Computed values

With r2SCAN+rVV10, we obtain for a C atom (in a molecule with no bond to the surface; bonded to 2 O and C) of intact adsorbed acetic acid on α-cristobalite SiO2 (101) with a trimethylsiloxy grafting density of 2.4 nm⁻² and a surface OH density of 2.4 nm⁻² (surface concentration Γ = 0.61 nm⁻²) (remark: one of several forms of this termination; at best metastable, as a reacted form is lower) a smallest bond length d(C–O) of 1.22 Å, a largest bonded C–O distance of 1.33 Å, a d(C–C) of 1.50 Å and a vertical offset Δz from the highest non-H atom of the pre-adsorption surface of -0.9 Å.